{"formula": "orthorhombic ZnHgSe₂", "sg": "Pna2₁, no. 33", "xc": "HSE06", "calculated bandgap [eV]": 1.03}
{"formula": "orthorhombic CrNdB₄(1 3 1)", "sg": "Cmmm, no. 65", "xc": "r2SCAN", "work function [eV]": 3.68}
{"formula": "cubic PbPtTi₆", "sg": "Pm-3, no. 200", "xc": "PBEsol with the coupling to phonons", "electronic specific heat coefficient γ [mJ/(mol K²)]": 51.30}
{"formula": "orthorhombic HfLaSi₄C₂N₅", "sg": "Cmc2₁, no. 36", "case": "temperature: 300", "xc": "r2SCAN", "κph ∥ c (300 K, BTE, r2SCAN) [W/(m K)]": 4.76}
{"formula": "tetragonal BaTeF(2 0 1)", "sg": "P4/nmm, no. 129", "xc": "r2SCAN", "E_vac − E_VBM [eV]": 3.58}
{"formula": "monoclinic TiAlYBaO₆", "sg": "Cm, no. 8", "xc": "r2SCAN", "calculated direct band gap [eV]": 2.59}
{"formula": "MoBSe3", "sg": "P-3m1", "case": "temperature: 300", "xc": "r²SCAN+rVV10", "κph ∥ c (300 K, BTE, r2SCAN) [W/(m K)]": 1.11}
{"formula": "orthorhombic Pt₃ScB", "sg": "Cmm2, no. 35", "xc": "PBEsol", "E_f [eV atom⁻¹]": -0.85}
{"formula": "trigonal Mg₈YLi", "sg": "P3m1, no. 156", "xc": "r2SCAN", "ω_max(Γ) without LO-TO splitting [cm⁻¹]": 296, "frequency of the lowest-lying optical mode [cm⁻¹]": 32, "ν(Y) for oscillation in unison with its own images [cm⁻¹]": 65}
{"formula": "monoclinic bismuth orthoniobate(1 1 -1)", "sg": "P2/c, no. 13", "xc": "r2SCAN", "E_vac − E_VBM [eV]": 6.89}
{"formula": "tetragonal InKTe₂", "sg": "I4/mcm, no. 140", "xc": "DD-RSH-CAM with spin-orbit coupling", "calculated DD-RSH-CAM minimum direct gap minus fundamental gap [eV]": 0.37}
{"formula": "monoclinic Sc₆O₅N(1 0 -1)", "sg": "C2/m, no. 12", "xc": "r2SCAN", "work function [eV]": 2.40}
{"formula": "hexagonal NbKTe₂", "sg": "P6₃/mmc, no. 194", "xc": "DD-RSH-CAM with spin-orbit coupling", "calculated bandgap [eV]": 0.97}
{"formula": "monoclinic Nb₄Ca₃NaO₁₂", "sg": "Pm, no. 6", "xc": "r²SCAN, for the best-conducting or the mean polarisation", "lowest plasmon energy ħω_p (highest-conductivity or averaged polarization) [eV]": 1.95}
{"formula": "orthorhombic Rb₂Te₂", "sg": "Pbam, no. 55", "xc": "HSE06", "calculated bandgap [eV]": 1.16}
{"formula": "cubic NiScAs", "sg": "F-43m, no. 216", "xc": "r2SCAN", "incompressibility [GPa]": 127}
{"formula": "monoclinic V₃Bi₂K₃O₁₂(3 1 0)", "sg": "C2/c, no. 15", "xc": "r2SCAN", "γ_surf [J/m²]": 0.50}
{"formula": "orthorhombic HgP₂", "sg": "Pna2₁, no. 33", "case": "temperature: 600, bands: hse06, carriers: holes, doping: 19", "xc": "strained cells' levels (r²SCAN, without spin-orbit coupling)", "DP constant for holes [eV]": 2.2}
{"formula": "tetragonal BeAg₂SiS₄(1 1 2)", "sg": "I-4, no. 82", "xc": "r2SCAN", "γ_surf [J/m²]": 0.56}
{"formula": "triclinic Ga₃In₃TeSe₅Cl₆", "sg": "P-1, no. 2", "xc": "HSE06", "volume [Å^3/atom]": 31.4}
{"formula": "monoclinic Ti₂AlNi₄Li₅O₁₂", "sg": "C2, no. 5", "xc": "HSE06", "calculated direct band gap [eV]": 4.27}
{"formula": "orthorhombic barium zinc orthosilicate", "sg": "Pna2₁, no. 33", "xc": "r2SCAN", "shear modulus of elasticity [GPa]": 36, "Young's modulus [GPa]": 94}
{"formula": "CuIrTe2", "sg": "P-3m1", "case": "(01-12) surface", "xc": "PBEsol", "γ_surf [J/m²]": 0.61}
{"formula": "monoclinic Mo₂Ca₃O₇", "sg": "Cc, no. 9", "xc": "r²SCAN+U", "calculated direct band gap [eV]": 1.50}
{"formula": "orthorhombic UBiBaKO₇(1 1 1)", "sg": "Ama2, no. 40", "xc": "r2SCAN", "γ_surf [J/m²]": 0.76}
{"formula": "cubic ReNbTi₂", "sg": "F-43m, no. 216", "xc": "r2SCAN", "E_f [eV atom⁻¹]": -0.24}
{"formula": "rhombohedral SbBO₃", "sg": "R-3c, no. 167", "xc": "r2SCAN", "shear modulus of elasticity [GPa]": 46, "Young's modulus [GPa]": 123}
{"formula": "tetragonal PtK₂H₄", "sg": "P4/mmm, no. 123", "xc": "r2SCAN", "magnetic moment per atom [μB per atom]": 0.00}
{"formula": "cubic Au₄NaK", "sg": "F-43m, no. 216", "case": "wavelength: 633, thickness: 10", "xc": "r²SCAN, from the optical spectrum", "plasma frequency of the conduction electrons [eV]": 5.18}
{"formula": "rhombohedral TiZr₃O₄S₄", "sg": "R3, no. 146", "xc": "r2SCAN", "magnetic moment per atom [μB per atom]": 0.00}
{"formula": "rhombohedral Ga₃Si₂As₃", "sg": "R3m, no. 160", "xc": "r2SCAN", "magnetic moment per atom [μB per atom]": 0.00}
{"formula": "Bi4WO8Te", "sg": "Pnc2", "xc": "r2SCAN", "incompressibility [GPa]": 65}